Computed values

chromium hafnium nitride CrHfN2 [No. 123]; PET-OMat-S (machine-learned potential); average volume per atom: 10.6 Å³ per atom